Simulation summary

We ran PBEsol on charge-compensated La-doped tetragonal ZrO$_{2}$ (P42/nmc) with La on 6.25% of cation sites and vacancies on 1.56% of O sites (in-plane cell vectors of the polar phase's (111) plane scaled by 0% biaxial strain, own orientation of lowest energy, one special quasi-random Zr$_{30}$La$_{2}$O$_{63}$ cell) (remark: not checked against measurements) and found that its average ion-clamped dielectric constant ε$_{∞}$ is 5.50.

When the band of the skeletal bend at Mo bonded to Cl, Ge and two O (one mode per cell) at the reacting site after the step Ge-H* + MoO2Cl2 → Ge-MoO2Cl* + HCl on Ge(100)-(2×1) with the dangling bond of each dimer atom saturated by H (in-plane cell area of 1.3 nm²) is calculated with rev-vdW-DF2 (remark: not checked against measurements; the product may have lower forms), the infrared band strength per cell for out-of-plane polarisation is 0.0 km/mol.

When a vacancy of N next to interstitial H in wurtzite GaN (space group P63mc) (in its lowest form at each charge) is calculated with HSE06 (remark: not checked against measurements), the relaxation volume ΔV$_{rel}$ of the 0 charge state is 1.9 Å³, the dE_f/dε for biaxial strain in the (001) plane, tension positive, q = 0 is -62 meV/%, the rate of change of the formation energy with uniaxial-stress tensile strain along [100], q = 0, lowest value over orientations is -40 meV/% and the rate of change of the formation energy with uniaxial-stress tensile strain along [100], q = 0, highest value over orientations is 17 meV/%.

When the reaction AlH(CH3)2Br* + TiBr3* → Al(CH3)2Br* + TiHBr3* on Al-terminated Al3Ti(110) is calculated with harmonic transition-state theory on r2SCAN+rVV10//rev-vdW-DF2 (remark: the same calculation in rev-vdW-DF2 missed its lab check on barriers; may include the slab's own magnetism; the program warned about an electronic state; the path may rise further; only an estimate, as no saddle converged; further bonds break past the saddle), the log10(k$_{f}$/s⁻¹) at 200 °C, per site at unit coverages is 5.5, the log10(k$_{f}$/s⁻¹) at 300 °C, per site at unit coverages is 6.8 and the log10(k$_{f}$/s⁻¹) at 400 °C, per site at unit coverages is 7.7.

We ran HSE06 on r2SCAN geometries on an In atom (neighbours O at 2.06, 2.09, 2.15, 2.22 and 2.57 Å; nearest metal Ga at 3.23 Å; 4.42 Å from the defect) at an O vacancy (charge +1; the missing O was bonded to 3 In and 1 Zn; nearest metals In at 2.0 Å, Zn at 2.1 Å, In at 2.3 Å, In at 2.3 Å and In at 3.7 Å) in amorphous In-Ga-Zn-O (In:Ga:Zn = 2:1:1) (remark: a learned potential made the glass; it may ionize in a larger cell; this form is never the stable one in HSE06) and found that its N$_{s}$↑ − N$_{s}$↓ in the atom's PAW sphere is 0.013 electrons, its p-electron spin moment of the atom within its PAW sphere is 0.006 electrons and its d-projected spin population within the atomic PAW sphere is 0.000 electrons.

When the reaction Ti(N(CH3)2)2(C2H5)Cl* → Ti(N(CH3)2)2(C2H4)Cl* + H* on Al-terminated γ-TiAl(110) is calculated with harmonic transition-state theory on RPBE//rev-vdW-DF2 (remark: further bonds break past the saddle), the log10 of the rate constant of the forward reaction in s⁻¹ at 200 °C is 7.4, the log10 of the rate constant of the forward reaction in s⁻¹ at 300 °C is 8.3, the log10 of the rate constant of the forward reaction in s⁻¹ at 400 °C is 8.9 and the log10(k$_{rev}$/s⁻¹) at 300 °C, per site at unit coverages is 9.0.

We ran CCSD(T)//ωB97X-D3(BJ) on the gas-phase dissociation P(vinyl)2 → P(vinyl) + C2H3 (remark: not checked against measurements) and found that its bond dissociation energy at 0 K is 3.12 eV.

When an O atom (bonded to 1 In, 1 Ga and 1 Zn; 3.24 Å from the defect) at interstitial H (charge -1; as H on metal; nearest metals Zn at 1.7 Å, In at 2.0 Å, Zn at 2.1 Å, Ga at 2.7 Å and Ga at 3.4 Å) in non-crystalline InGaZnO$_{4}$ formed by cooling at 270 kelvin per picosecond is calculated with LAK on r2SCAN geometries (remark: such values missed their lab check; a learned potential made the glass; usually not the lowest form at this charge), the ¹⁷O quadrupolar coupling constant C_Q is 4.53 MHz.

When Pca21-phase ZrO$_{2}$ doped with 6.25% Y and 6.25% Sc (cation-site basis) and containing 3.12% compensating O vacancies (O-site basis) (zero stress, one Zr$_{28}$Y$_{2}$Sc$_{2}$O$_{62}$ special quasirandom structure (SQS)) is calculated with HSE06 (remark: a more distorted form of the stress-free polar phase is lower), the average clamped static dielectric constant is 25.8, the static dielectric constant for E ∥ a (long axis), clamped cell is 21.1, the static dielectric constant along b at fixed strain is 25.3 and the static relative permittivity ε$_{r}$ along the polar c-axis at constant strain is 30.9.

We ran rev-vdW-DF2//r2SCAN+rVV10 on the reaction C2H5O* + H2 → EtOH + H* at a full inhibitor layer of ethanol (bound by EtOH + OH* → C2H5O* + H2O; 3.4 per nm²) on amorphous SiO$_{2}$ film surface with an areal OH density of 4.1/nm² (A = 1.45 nm² per cell) (remark: r2SCAN+rVV10 missed its lab check on layers' densities and losses; one patch of a glass that a learned potential made; the slab has a lower form) and found that its reaction energy to the adsorbed products, relative to the separated reactants is 0.81 eV, its reaction energy including product desorption, relative to the separated reactants is 1.22 eV and its energy cost of desorbing the volatile by-product is 0.42 eV.

When B on Si's site next to O on C's site in 4H-SiC (space group P63mc) (4H polytype, charge 0, spin 1/2, on the hexagonal site of C and the quasi-cubic site of Si, about Cs symmetry, nucleus: C with 4 Si at 1.88 to 1.92 Å, 4.41 Å from the atom with the most spin) is calculated with DD-PBE0 on HSE06 geometries, the A$_{iso}$(¹³C) is 27.6 MHz, the ¹³C anisotropic hyperfine parameter b (A∥ = a + 2b) is 1.17 MHz and the net unpaired spin inside the atomic Voronoi polyhedron is 0.015 electrons.

We ran ωB97X-D3(BJ) on the reactant complex of the gas-phase ligand exchange ScCp3 + AlH3 → ScHCp2 + AlH2Cp (spin multiplicity 1) and found that its r(Sc–C) of the scissile bond is 2.48 Å, its Mayer bond order (MBO) of the Sc–C bond cleaved during the reaction is 1.02, its r(Al–H) of the scissile bond is 1.60 Å, its Mayer bond order (MBO) of the Al–H bond cleaved during the reaction is 0.95, its Sc–H distance (bond formed in the reaction) is 5.42 Å and its MBO(Sc–H) for the bond formed during the reaction is 0.00.

We ran HSE06-D3//r2SCAN+rVV10 on Ti(OiPr)4 adsorbed on bare anatase TiO2(101) (adsorbed without dissociation, 0.52/nm²) (remark: not checked against measurements; at best metastable, as a reacted form is lower in r2SCAN+rVV10) and found that its adsorption energy, negative when adsorption is favourable is -2.80 eV.

When the reaction CH3C(CH3)OH* → CH3C(CH2)OH* + H* on Rh(111) is calculated with rev-vdW-DF2, the length of the breaking C-H bond in the transition state is 1.46 Å, the magnitude of the imaginary frequency at the transition state in the rigid-slab approximation is 856 cm-1, the transition-state net Bader charge of the adsorbate is -0.03 e and the zero-point vibrational energy correction to the forward reaction barrier is -0.14 eV.

We ran r2SCAN on boron at the aluminum position adjacent to a nitrogen self-interstitial in wurtzite AlN (space group #186) (most stable geometry for each charge state) (remark: not checked against measurements) and found that its Ω$_{rel}$ for q = -1 with E$_{F}$ at the valence-band maximum is 0.7 Å³, its trace of the relaxation volume tensor for q = -1, E$_{F}$ at the CBM is -6.1 Å³, its rate of change of the formation energy with equibiaxial tensile strain in (001), charge -1, Fermi level at the top of the valence band is -140 meV/%, its minimum ∂E$_{form}$/∂ε over orientations, uniaxial tension along [100] with lateral relaxation, charge state -1, Fermi level at E$_{v}$ is -96 meV/% and its upper limit over orientations of the formation energy vs. tensile strain slope, uniaxial stress along [100], charge -1, Fermi energy at the valence band edge is 42 meV/%.

We ran r2SCAN on r2SCAN+rVV10 geometries on a vacancy of O at the 180° domain wall on (010) in polar orthorhombic (Pca21) Hf0.5Zr0.5O2 (with the tetragonal pattern kept and the polar layers in register, cations ordered in planes that alternate along c, charge 0, defect at (0.25, 0.75, 0.25) of the non-polar parent's cell, 3-fold O site, one defect per 53 Å² of wall) (remark: not checked against measurements) and found that its defect-to-DW binding energy (positive means attraction) is 0.072 eV and its magnitude of the energy change of the defect from one domain to the other is 0.026 eV.

When gaseous Al(EtCp)Me⁺ (singlet, cation of: (ethylcyclopentadienyl)(methyl)aluminium) is calculated with ωB97X-D3(BJ), the shortest center-to-ligand Al-C distance is 1.909 Å, the longest centre–ligand distance r$_{max}$(Al–C) is 2.136 Å and the C-Al-EtCp angle is 180 degrees.

We ran r2SCAN+rVV10 on the reaction OH(surface) + 1/2 Cl2(g) → Cl(surface) + 1/2 O2(g) + 1/2 H2(g) on hydroxylated rutile SnO2(110), with 4.7 terminal OH and 4.7 bridging OH per nm², after replacing 4.7 OH per nm² by Cl (surface area of 1.29 nm² per cell) (remark: not checked against measurements; sensitive to the slab's thickness) and found that its average reaction energy from zero to this coverage is 1.24 eV.

When the reaction Ru(dmpd)2 → C14H21Ru* + H* (by C-H scission; Ru(dmpd)2 = bis(2,4-dimethylpentadienyl)ruthenium) on a-WO$_{3}$ with 4.1 OH/nm² (W native oxide model) (A = 1.46 nm² per cell) is calculated with r2SCAN+rVV10 (remark: an unconfirmed saddle; one patch of a glass that a learned potential made), the lower bound on the imaginary frequency along the reaction coordinate at the transition state is 1371 cm-1.

We ran ωB97X-D3(BJ) on gaseous Ta(NtBu)(NH2)2⁺ (singlet, cation of: diamido(tert-butylimido)tantalum) and found that its Hirshfeld charge on Ta is 1.02 e, its Hirshfeld charge q(NtBu) is -0.03 e and its net Hirshfeld charge per NH₂ group is 0.00 e.

When the gas-phase ligand exchange Ni(CH2CHCH2)2 + SiH2Cl2 → Ni(CH2CHCH2)Cl + SiH2ClCH2CHCH2 is calculated with transition-state theory with Eckart tunneling on PW6B95-D3(BJ)//ωB97X-D3(BJ) (remark: not checked against measurements), the log₁₀ of the second-order rate constant (cm³ molecule⁻¹ s⁻¹) in the infinite-pressure limit at 100 °C is -25.6, the log₁₀ of the second-order rate constant (cm³ molecule⁻¹ s⁻¹) in the infinite-pressure limit at 200 °C is -23.4, the log₁₀ of the second-order rate constant (cm³ molecule⁻¹ s⁻¹) in the infinite-pressure limit at 300 °C is -22.0 and the log₁₀ of the second-order rate constant (cm³ molecule⁻¹ s⁻¹) in the infinite-pressure limit at 400 °C is -20.9.

We ran PW6B95-D3(BJ) on a saddle from the learned potential OrbMol-v2 on Hf(CH$_{3}$O)$_{4}$ + HCl → Hf(CH$_{3}$O)$_{3}$Cl + CH$_{3}$OH (gas-phase protonolysis) (remark: not checked against measurements; DFT didn't confirm this saddle) and found that its saddle-point electronic energy on the singlet PES relative to the reactant asymptote is -24.3 kJ mol⁻¹.

We ran PBE0-D3(BJ)//ωB97X-D3(BJ) on gaseous InCl2(OSiH3) (name: dichloro(siloxo)indium) (remark: not checked against measurements) and found that its vertical ionization energy is 10.74 eV, its electron affinity at the fixed neutral geometry is 1.14 eV, its adiabatic electron affinity E$_{ea}$ is 2.41 eV and its vertical detachment energy of the anion is 3.49 eV.

When gaseous ZrF3Cl⁺ (doublet, cation of: chlorotrifluorozirconium) is calculated with ωB97X-D3(BJ), the center–ligand internuclear distance R(Zr–F) is 1.855 Å, the r(Zr-Cl) is 2.668 Å, the θ$_{min}$(Cl–Zr–F) is 97 degrees, the largest angle subtended at Zr by Cl and F is 109 degrees, the F-Zr-F bond angle (min.) is 113 degrees and the ∠(F–Zr–F)_max is 114 degrees.